DFT (PBEsol) run on In₃Sn (Pm3̄m) finished: bulk elastic modulus = 46 GPa
GAM run on LiSrAs (P4/nmm) finished: bulk elastic modulus = 33 GPa
PET-OMat-S (machine-learned potential) run on KHBr2 (R-3m) finished: bulk elastic modulus = 9 GPa
PBEsol+SOC run on Mn6N (P-31m) finished: N(E) within ~0.2 eV of EF = 1.084 states/eV per atom
DFT (PBEsol) run on Cd₄S₃Se (Amm2) finished: computed minimum vertical band gap = 0.771 eV
r2SCAN+SOC run on LaPdGa₂Si (Imm2) finished: mean atomic volume = 19.0 Å³/atom
MACE-MPA-0 (machine-learned potential) run on SrHg₂Al₂ (I4/mmm) (remark: without LO-TO splitting) finished: highest optical phonon frequency at Γ = 224 1/cm
GFN1-xTB (tight binding) run on SnGe₄ (Imma), -1.2% biaxial strain in the (100) plane finished: E(ε) − E(0) = 2.152 meV atom⁻¹, direction-averaged in-plane stress σip (positive for tension) = -1.062 GPa
hybrid DFT (HSE06) run on MgZn4SSe4 (R3m), on the lattice of CdZn4SSe4 finished: computed band gap Eg = 2.51 eV
hybrid DFT (HSE06) run on Na₂Ni₃Se₄ (Fmmm) finished: mean atomic volume = 20.7 Å³/atom
PET-OMat-S (machine-learned potential) run on In2AlN2As (P3m1), on the lattice of In2AlN2P finished: minimum optical phonon frequency ω_min at the Γ point (imaginary modes negative) = 18.51 1/cm
DFT (r2SCAN) run on YSc₅WO₁₂ (P1) (remark: doubtful) finished: CBM effective mass = 4.33 m_0